DFT results

According to PBEsol at r2SCAN's lattice, a Hf-for-Zr substitution neighboring a N-for-O substitution (Hf_{Zr}–N_{O}) in m-zirconium(IV) oxide (charge +4, at a 3-fold site of O, C1 symmetry) has an average distance between the defect N atom and 2 neighboring O atoms of 1.360 Å. According to PBEsol at r2SCAN's lattice, a Mg-for-Al substitution neighboring a N-for-O substitution (Mg_{Al}–N_{O}) in rhombohedral perovskite lanthanum aluminium oxide (charge +4, C1 symmetry) has an average distance between the defect N atom and 2 neighboring O atoms of 1.303 Å and an average distance between the defect Mg atom and 4 neighboring O atoms of 1.931 Å. At the PBEsol at r2SCAN's lattice level, a N-for-O substitution neighboring an Y-for-Hf substitution (N_{O}–Y_{Hf}) in hafnium zirconate (Pc) (polar orthorhombic phase, Hf and Zr in alternate (001) planes, charge +3, at a 3-fold site of O, C1 symmetry) shows an average distance between the defect N atom and 2 neighboring O atoms of 1.349 Å.